| Compound | System | Functional | r(Zn–O_carboxyl) [Å] | Length of the shortest Zn–OH₂ bond [Å] | Length of the longest zinc–water bond [Å] |
|---|---|---|---|---|---|
| aqueous species Zn(C$_7$H$_5$O$_2$)(H$_2$O)$_5$⁺ | octahedral, singlet, ligand bound by 1 carboxyl O; ligand, in any protonation state: benzoate | B3LYP-D4/C-PCM with no outer waters | 2.044 | 2.117 | 2.164 |